[WC] RuRh2Pt in I-4m2, uniaxially strained by +1.5% along [001]: mean density of states in a window of roughly ±0.2 eV centred on EF = 1.198 states/eV per atom, Fermi-surface average of vF = 4.455 10⁵ m/s, energy difference ΔE with respect to the unstrained lattice = 3.081 meV per atom, uniaxial normal stress (compression negative) = 4.973 GPa
[DFT-PBEsol] ordered Cd0.4Hg0.2Zn0.4Se in R3m (remark: without LO-TO splitting): maximum zone-center phonon frequency (no LO-TO splitting) = 226 cm⁻¹
[rSCAN] ordered Sn0.25Si0.25Ge0.5 in R3m: theoretical band gap = 0.00 eV
[PET-OMAD-S (machine-learned potential)] CaMgAgGa in F-43m: polycrystalline shear modulus in the Voigt-Reuss-Hill approximation = 18.63 GPa, modulus of elasticity (Hill average) = 49.47 GPa, single-crystal elastic constant C11 = 61.49 GPa, single-crystal elastic constant C12 = 40.89 GPa, single-crystal elastic constant C44 = 27.69 GPa, ν (Hill average) = 0.327
[DFT-PBEsol] Li3CrMo2O6 in C2/m (remark: not the ground state; doubtful): compression modulus = 152 GPa
[DFT-PBEsol] monoclinic Ga2O3, +1% (001) biaxial strain: theoretical band gap = 2.09 eV; vs experimental value: unstrained Ga2O3 (C2/m): band gap = 4.9 eV (direct)
[DFT-PBEsol] ordered HfTiGe0.5Si0.5 in P4mm: cell volume per atom = 17.0 A^3/atom
[DFT-PBEsol] MnAl2S2Se2 in P1: average electron effective mass = 1.15 m_0
[MACE-MPA-0 (machine-learned potential)] Co4HfNbSi4 in Cmmm, +0.8% uniaxial strain along [100]: cell volume per atom = 13.1 A^3/atom
[DFT-r2SCAN] ZrNbVN3 in P-3m1: formation energy from the elements = -1.37 eV per atom
[PET-MAD-S 1.6 (machine-learned potential)] ordered SnPtS3.5Te0.5 in Cm (remark: without LO-TO splitting): maximum zone-center phonon frequency (no LO-TO splitting) = 327 cm⁻¹
[PET-OMAD-S+D3(BJ) (machine-learned potential)] ordered GaAs0.2Sb0.8 in Imm2: lowest zone-center optical phonon frequency (negative if imaginary) = 44.46 cm⁻¹, average κL at 300 K = 15.28 W/(m K), lattice thermal conductivity (κxx + κyy + κzz)/3 at 300 K with one isotope per element = 15.50 W/(m K)
[EAM (force field)] Cu8Ag in I4/mmm (remark: without LO-TO splitting): maximum zone-center phonon frequency (no LO-TO splitting) = 226 cm⁻¹
[PET-OMAD-S (machine-learned potential)] Ba2Te2SeS3 in Fmm2: compression modulus = 40 GPa
[PET-OMAD-S (machine-learned potential)] W8NbMo in P-1: cell volume per atom = 15.8 A^3/atom
[OFR2] CuYGe in P63mc, constrained to the CuYSn lattice: mean density of states in a window of roughly ±0.2 eV centred on EF = 0.140 states/eV per atom
[PET-MAD-S 1.6 (machine-learned potential)] AuAgIn3Sn in Pmm2, at 4.5 GPa (remark: without LO-TO splitting): maximum zone-center phonon frequency (no LO-TO splitting) = 165 cm⁻¹
[DFT-PBEsol] Na2AgAs in Cmcm: theoretical band gap = 0.63 eV
[DFT-r2SCAN] RuCoNiAl3 in P4mm, +2% (110) biaxial strain (remark: without LO-TO splitting): maximum zone-center phonon frequency (no LO-TO splitting) = 382 cm⁻¹
[DFT-HSE06] BaSrMg4Au2Ag2 in Amm2: mean density of states in a window of roughly ±0.4 eV centred on EF = 0.464 states/eV per atom, max. Γ phonon freq. (computed cell) = 251.8 cm⁻¹
[PET-OMAD-S (machine-learned potential)] ordered Be2Ge0.5Sn0.5 in R-3m: formation energy from the elements = 0.38 eV per atom
[DFT-r2SCAN] Ga2Al2N3P in P3m1, external pressure of 5 GPa: cell volume per atom = 12.5 A^3/atom
[DFT-r2SCAN] ordered Mg0.5Cd0.5Se0.5Te0.5 in Cc: cell volume per atom = 30.8 A^3/atom
[rVV10] BeZn3At8 in C2: formation energy from the elements = -0.52 eV per atom
[TPSSh] MgHg3Se3Te in P3m1: theoretical band gap = 0.00 eV
[HISS] Pt2AgGa2 in P-3m1: mean density of states in a window of roughly ±0.2 eV centred on EF = 0.268 states/eV per atom
[WC] PdAuAgIn in Pmmm, on the lattice of PdAuCuIn: theoretical band gap = 0.00 eV
[HSE06+D3(BJ)] ordered SnSSe0.5Te0.5 in P3m1, +1% [1-100] uniaxial strain, lateral dimensions fixed: theoretical band gap = 0.00 eV
[DFT (LDA)] Al3PAs2 in I-4m2: theoretical band gap = 1.37 eV
[DFT (LDA)] ordered Hf0.5Zr0.5Si0.5Ge0.5O4 in I-4m2: ε∞ (isotropic average) = 4.207, isotropically averaged refractive index n(λ → ∞) = 2.051, birefringence (ne − no) = 0.074
[HSEsol] Mg2Pd3In in R-3m: cell volume per atom = 17.8 A^3/atom
[DFT (LDA)] BaAg2S2 in I4/mmm: theoretical smallest direct gap = 0.959 eV